Calculations on Mn4Co3Pd (P4/mmm, No. 123) with DFT (r2SCAN) yield a K0 of 178 GPa.
Calculations on MnGe4 (Fmmm, No. 69) with MACE-MPA-0 (machine-learned potential) yield a K0 of 72 GPa.
With DFT-PBEsol, we obtain for MnCuGa2 (P4/mmm) a K0 of 135 GPa.
With r2SCAN+D3(BJ), we obtain for K2TeI6 (R-3) a K0 of 13 GPa.
With DFT-PBEsol, we obtain for TiFe2Zn (P4/mmm, No. 123) (at the lattice parameters of TiFe2Cd) (remark: doubtful) a K0 of 57 GPa.
With PET-MAD-S 1.6 (machine-learned potential), we obtain for Y2Sc2BiSe3 (Cmmm, No. 65) a K0 of 72 GPa.
Experiment gives Xe (fcc, Fm-3m) a bulk modulus of 3.6 GPa (low temperature). Calculations on Xe (Fm-3m, No. 225) with DFT (LDA) yield a K0 of 6 GPa.
Calculations on Ni2Cu4Al7Sn (Pm) with MACE-MPA-0 (machine-learned potential) yield a K0 of 100 GPa.
With PET-MAD-S 1.6+D3(BJ) (machine-learned potential), we obtain for InGeTe3 (R-3) a K0 of 27 GPa.
Calculations on TaSb (P213) with PET-OMat-S (machine-learned potential) yield a K0 of 138 GPa.
With optPBE-vdW, we obtain for Sc3In (Pm-3m, No. 221) a K0 of 62 GPa.
With MACE-MPA-0 (machine-learned potential), we obtain for Mn2CoPt2Ni (P4mm, No. 99) (remark: not the ground state) a K0 of 176 GPa.